Simulation summary

bulk ZrF4 (space group C2/c), etch reaction ZrF4(s) + 4 H2(g) → ZrH4(g) + 4 HF(g) by HSE06-D3(BJ)//r2SCAN+rVV10 (remark: only r2SCAN+rVV10 has a lab check's verdict) → overall reaction energy per atom removed 11.23 eV
bulk CoCl2 (space group R-3m), etch reaction CoCl2(s) + 2 H2(g) → CoH2(g) + 2 HCl(g) by r2SCAN+rVV10 → overall reaction energy per atom removed 5.67 eV
MgCl2(10-14), reaction Mg* + 2 Cl* + H(Me2amd)(g) → Mg vacancy + MgCl(Me2amd)(g) + HCl(g) (Me2amd = N,N'-dimethylacetamidinate) at a top Mg atom (originally bonded to 5 Cl), 1.56 nm² cell by ωB97M-V//r2SCAN+rVV10 (remark: r2SCAN+rVV10 missed its lab check on which materials etch) → overall reaction energy per atom removed 3.52 eV
a-HfO2 with 6.7 F/nm², reaction Hf* + 4 F* + 3 SiH4(g) → Hf vacancy + HfH3F(g) + 3 SiH3F(g) at a top Hf atom (originally bonded to 5 F and 1 O), cell area 1.19 nm² by ωB97M-V//r2SCAN+rVV10 (remark: r2SCAN+rVV10 missed its lab check on which materials etch; one patch of a glass that a learned potential made; the surface is metastable, as it has a lower form) → overall reaction energy per atom removed 7.71 eV